* CaMnCr4Se8 (F-43m): PBEsol maximum local spin moment 4.200 Bohr magnetons
* W2Mo2S7Se (P3m1), -1.5% (0001) biaxial strain: r2SCAN+D3(BJ) cell volume per atom 17.8 A^3/atom
* Rh4S3OCl4 (P3m1): LDA m_h* (harmonic average over directions) 1.604 m_e
* YSO (Cmce): HSE06 bulk modulus K 109 GPa